Task: estimate the r²SCAN result for amorphous Si50Te50 (remark: a learned potential made the glass).
Answer: static dielectric constant ε0 12.2

Task: estimate the r²SCAN with HSE06's shift result for amorphous Ti63Ta24La13 oxide (remark: a learned potential made the glass).
Answer: theoretical Tauc optical gap 4.21 eV and RI at 633 nm 2.294